First-principles data

With PBE, we obtain for Hg3BeS4 in P-43m (remark: doubtful: it includes the strain energy of another functional's geometry) an energy of mixing from HgS and BeS in the F-43m structure of 40.82 meV/atom.